First-principles data

At the r2SCAN level, a V_O complex with 2 N replacing 2 neighboring O, near the a-HfO2/a-In2O3 interface (distance from interface 1 into the amorphous HfO2: 2.0 Å) (remark: one site in one model; one charge is only metastable; a nearby site is lower; a lower state of another sort isn't counted; includes a wider rearrangement of the stack; an unsure charge correction; the same calculation in HSE06 missed its lab check) shows a transition level above valence band of amorphous In2O3 (+5/+4) of 1.26 eV.